Sb2STe2 (space group R3m), +1% biaxial strain in the (0001) plane by PW91 → calculated E_g (direct) 0.400 eV
CdCaB4H16 (space group Cmm2) by hybrid DFT (HSE06) → calculated E_g (direct) 6.198 eV
AgAuTa2 (space group Pmmm) by MACE-MPA-0 (machine-learned potential) → incompressibility 183 GPa
SbAlO3 (space group R3m) by MACE-MPA-0 (machine-learned potential) → E_form -2.18 eV/atom
HfTiO4 (space group I-4m2), +2.4% biaxial strain in the (001) plane by GW (G₀W₀@PBE) → calculated energy gap 3.80 eV [experiment: HfTiO4 (orthorhombic, Pbcn): optical gap 3.42 eV (nanostructure, nanocrystalline sputtered film, allowed indirect transition, optical transmission)]
scheelite strontium tungstate (space group I4_1/a), ε_biax = -4.5% in the (001) plane, all other strains zero by HSE06@PBE → calculated E_g (direct) 6.343 eV
Sn3S2Se4 (space group P-3m1) by HSE06@PBE → calculated energy gap 1.26 eV
ordered CuIn0.5Ga0.5O2 (space group C2/m) by DFT-PBEsol → E_form -1.26 eV/atom
ordered Sc0.6In0.4N (space group I4/mmm) by hybrid DFT (HSE06) → calculated energy gap 1.38 eV
Na2ClI (space group R-3m) by HSE06@PBE → calculated E_g (direct) 4.223 eV
AlInO3 (space group Cm), +1.6% (010) biaxial strain by DFT-PBEsol → length of lattice vector a 12.23 Å, lattice parameter b 3.113 Å, c lattice constant 6.010 Å, ρ 5.541 g/cc, mean NN distance 1.913 Å, shortest Al–X distance (X in the first shell) 1.798 Å
AlB5N3P3 (space group Amm2) by PET-OMat-S+D3(BJ) (machine-learned potential) → E_form -0.13 eV/atom